- Zr2IrPtCu2Al2 (P-4m2): r²SCAN+SOC (remark: doubtful: it includes the strain energy of another functional's geometry) heat of formation -0.7 eV per atom
- Co3IrPt8 (C2/m): MACE-MPA-0 (machine-learned potential) heat of formation 0.0 eV per atom